Simulation summary

Task: estimate the PBEsol result for Pb2AlTaO6 (P4/mmm, #123) (+3% shear, axes [001] and [110]) (remark: doubtful: the differences between the cells may be largely numerical noise or rounding).
Answer: conduction-band effective mass 0.41 m_0

Measurements on InGaP2 (partially ordered, R3m) find an electron mass of 0.08 m_e (film, from linear shift of interface free-electron to acceptor line in GaAs/InGaP2 heterostructure, magneto-photoluminescence).
Q: What does PBE give for CuPt-type InGaP2 (+0.75% equibiaxial strain in (0001))?
A: The conduction-band effective mass is 0.06 m_0.

Task: estimate the r²SCAN result for MgHg3S4 (Pm, #6).
Answer: conduction-band effective mass 0.07 m_0

Task: estimate the LDA result for half-Heusler ScPdSb (remark: doubtful: the gap is so narrow that the bands may be inverted).
Answer: conduction-band effective mass 0.85 m_0

Q: What does GLLB-SC give for PbTiO2S (P4/mmm) (remark: doubtful)?
A: The conduction-band effective mass is 0.74 m_0.

Task: estimate the revPBE+SOC result for KMgYN2 (P-4m2, #115) (pressure: 3 GPa).
Answer: conduction-band effective mass 0.34 m_0

Q: What does PBEsol give for Sr2HfSnO6 (P4/mmm, #123) (pressure: 7.5 GPa)?
A: The conduction-band effective mass is 0.33 m_0.

Q: What does r2SCAN+D3(BJ) give for InGa7Se8 (P3m1, #156) (+1.2% shear, axes [1-100] and [0001])?
A: The conduction-band effective mass is 0.14 m_0.

Task: estimate the PBE result for Pb2ZrSnO6 (P4mm).
Answer: conduction-band effective mass 0.35 m_0

Task: estimate the GLLB-SC result for BaSrTi2O6 (I4mm, #107) (+1.2% equibiaxial strain in (001)).
Answer: conduction-band effective mass 0.81 m_0

Task: estimate the PBEsol result for GeSi5C6 (P3m1, #156).
Answer: conduction-band effective mass 0.43 m_0

Q: What does GLLB-SC give for rutile GeO2 (-0.8% axial strain in the [100] direction)?
A: The conduction-band effective mass is 0.26 m_0.

Q: What does r²SCAN give for InGaO3 (Cm, #8) (+1.6% strain along [001], no Poisson relaxation)?
A: The conduction-band effective mass is 0.21 m_0.

Q: What does WC give for delafossite CuAlO2 (R-3m, #166) (+0.8% equibiaxial strain in (0001))?
A: The conduction-band effective mass is 0.64 m_0.

Task: estimate the PBEsol result for CuInGeS4 (I-4, #82).
Answer: conduction-band effective mass 0.19 m_0

Q: What does LDA (VWN) give for cubic ZrO2 (Fm-3m, #225)?
A: The conduction-band effective mass is 0.77 m_0.